Simulation summary

According to LDA, Mn2CoZn (No. 99) (at a pressure of 10 GPa) has a density of states N(E) averaged over approximately E_F ± 0.2 eV of 1.120 states/eV per atom, a mean Fermi velocity ⟨v_F⟩ of 1.415 10⁵ m/s, a spin polarization near the Fermi level of 33.07 % and a maximum spin magnetic moment on a single atom of 2.535 Bohr magnetons.